Calculated properties

Formula	Space group	Method	Remark	Result
InPd4Au	#65	DFT-HSE06	doubtful: it relaxed to a cell whose proportions differ from the given one's by over 8%	frequency of the lowest Γ-point optical mode (negative values denote imaginary frequencies) 72.61 cm^-1
V5TaC4	#83	DFT-HSE06	-	frequency of the lowest Γ-point optical mode (negative values denote imaginary frequencies) 147.7 cm^-1
Cu3BeO4	#215	DFT-PBEsol	-	frequency of the lowest Γ-point optical mode (negative values denote imaginary frequencies) 55.43 cm^-1
SnTi2Ba2O8	#12	DFT-PBEsol	-	frequency of the lowest Γ-point optical mode (negative values denote imaginary frequencies) -52.11 cm^-1; average high-frequency dielectric constant 4.474; zero-frequency electronic refractive index (directional average) 2.115
Ga2Sc3N5	#119	DFT-PBEsol	-	frequency of the lowest Γ-point optical mode (negative values denote imaginary frequencies) 99.62 cm^-1
ULi6O6	#166	DFT-r2SCAN	-	frequency of the lowest Γ-point optical mode (negative values denote imaginary frequencies) 45.92 cm^-1; average high-frequency dielectric constant 3.038; zero-frequency electronic refractive index (directional average) 1.743; optical birefringence (extraordinary minus ordinary) -0.065
Hg2Zn4SeTe5	P3m1	Stillinger-Weber (force field)	-	frequency of the lowest Γ-point optical mode (negative values denote imaginary frequencies) 24.10 cm^-1
Fe2AuNi4	Imm2	EAM (force field)	-	frequency of the lowest Γ-point optical mode (negative values denote imaginary frequencies) 51.53 cm^-1
GaAgU	#194	SevenNet-0 (machine-learned potential)	-	frequency of the lowest Γ-point optical mode (negative values denote imaginary frequencies) -50.55 cm^-1
Bi5As4S	#71	PET-OMat-S (machine-learned potential)	-	frequency of the lowest Γ-point optical mode (negative values denote imaginary frequencies) -101.2 cm^-1
Rb3Cl2Br	#164	DFT-PBEsol	-	frequency of the lowest Γ-point optical mode (negative values denote imaginary frequencies) 50.31 cm^-1; average high-frequency dielectric constant 2.465; zero-frequency electronic refractive index (directional average) 1.570; optical birefringence (extraordinary minus ordinary) -0.001
GaAl5As5Se	#1	PET-OMat-S (machine-learned potential)	-	frequency of the lowest Γ-point optical mode (negative values denote imaginary frequencies) 60.36 cm^-1
Sr2PdLiAs2	P-6m2	PET-MAD-S 1.6 (machine-learned potential)	-	frequency of the lowest Γ-point optical mode (negative values denote imaginary frequencies) 75.30 cm^-1
Sn2Y	#141	PET-OMat-S (machine-learned potential)	-	frequency of the lowest Γ-point optical mode (negative values denote imaginary frequencies) -48.94 cm^-1
WTeO6	P2/m	PET-OMat-S (machine-learned potential)	-	frequency of the lowest Γ-point optical mode (negative values denote imaginary frequencies) -132.4 cm^-1
Fe4Ir3Ni	I4/mmm	SevenNet-l3i5 (machine-learned potential)	not the ground state; doubtful: it relaxed to a cell whose proportions differ from the given one's by over 8%	frequency of the lowest Γ-point optical mode (negative values denote imaginary frequencies) 59.29 cm^-1
Ru2BaGeP	#107	PET-OMAD-S (machine-learned potential)	-	frequency of the lowest Γ-point optical mode (negative values denote imaginary frequencies) 94.14 cm^-1
Ir3CoGe2	#156	PET-OMat-S (machine-learned potential)	-	frequency of the lowest Γ-point optical mode (negative values denote imaginary frequencies) 50.73 cm^-1
PtCo4Al5	P4/m	PET-OMat-S (machine-learned potential)	-	frequency of the lowest Γ-point optical mode (negative values denote imaginary frequencies) 116.1 cm^-1
RhCo6Pt	P-6m2	MACE-MPA-0 (machine-learned potential)	-	frequency of the lowest Γ-point optical mode (negative values denote imaginary frequencies) 89.81 cm^-1
PbGeSi3	Imm2	PET-OMat-S (machine-learned potential)	-	frequency of the lowest Γ-point optical mode (negative values denote imaginary frequencies) 43.24 cm^-1
FeAu5	C2/m	PET-OMat-S (machine-learned potential)	-	frequency of the lowest Γ-point optical mode (negative values denote imaginary frequencies) 47.04 cm^-1
CsLuTe2	P63/mmc	DFT-PBEsol	-	frequency of the lowest Γ-point optical mode (negative values denote imaginary frequencies) 26.10 cm^-1; average high-frequency dielectric constant 7.045; zero-frequency electronic refractive index (directional average) 2.654
FeAgCo4	#25	DFT (LDA)	-	frequency of the lowest Γ-point optical mode (negative values denote imaginary frequencies) 84.48 cm^-1